| formula | system | theory | remark | change in slab spin moment due to the molecular overlayer (ferromagnetic state) [μB per molecule] |
|---|---|---|---|---|
| bare Ni(111) | ordered monolayer of the phosphonic acid C10H6F17O3P (R-PO(OH)2 → RPO3H* + ½ H2, R = 1H,1H,2H,2H-perfluorodecyl), 2.75 molecules per nm², 1 per cell | optB88-vdW on rev-vdW-DF2 geometries | not checked against measurements; uncertain by about 0.2 μB | 0.0 |
| pristine Co(0001) | ordered monolayer of the alkyne C20H38 (R-C≡CH → RCC* + ½ H2, R = octadecyl), 1-molecule cell, 3.81 molecules/nm² | r2SCAN+rVV10 on rev-vdW-DF2 geometries | not checked against measurements; uncertain by about 0.2 μB | -0.3 |